We ran ωB97X-D3(BJ) on the gas-phase ligand exchange ReF6 + AlH(CH3)2 → ReHF5 + Al(CH3)2F and found that its Re-F distance (reacting bond in the first reactant) is 1.82 Å, its Re-F Mayer bond order (reacting bond in the first reactant) is 1.07, its Hirshfeld charge on the Re in the first reactant is 0.92 e, its Al-H distance (reacting bond in the second reactant) is 1.59 Å, its Al-H Mayer bond order (reacting bond in the second reactant) is 0.94 and its Hirshfeld charge on the Al in the second reactant is 0.55 e.